With DFT (r2SCAN), we obtain for B2 PtAl (Pm-3m) a density of states within about 0.2 eV of the Fermi level of 0.306 states/eV per atom and a mean Fermi velocity of 10.83 10⁵ m/s.
With HSE06@PBE, we obtain for MoSSe (P-6m2) a computed smallest direct gap of 1.423 eV.
With DFT-PBE, we obtain for LiTaF3 (P6_3/mmc) a density of states within about 0.2 eV of the Fermi level of 0.916 states/eV per atom.
With DFT (r2SCAN), we obtain for Sn2GeSi (Pm) a volume of 27.9 Å³/atom.